Computed values

crystal	case	functional	remark	result
bare TiN(100)	Cl atom (in C2H6ClSi; bonded to Si, and to Ti of the surface) of reacted SiMe2Cl2 (split into C2H6ClSi (on Ti) and Cl (on Ti)), coverage 0.86 per nm²	r²SCAN ΔSCF on r²SCAN+rVV10 geometries	its lab check passed, but had no case like this; other products may be lower	Cl 2p3/2 BE (vs. EF, one-point calibration to experiment) 199.58 eV
polar Pca2_1 Hf₀.₅Zr₀.₅O₂(001) slab between the N faces of two TiN(111) electrodes shorted together	8 cation planes thick, ordered alloy, rock-salt TiN strained to fit the film, abrupt single-domain model, polarization counted from cubic fluorite, with 1/2 H added for each outermost cation at its top interface, polarized toward the top interface	PBEsol on r²SCAN+rVV10 geometries	not checked against measurements; an electrode reconstructed	out-of-plane electric field Ez inside the film (negative if antiparallel to P) 7.1 MV/cm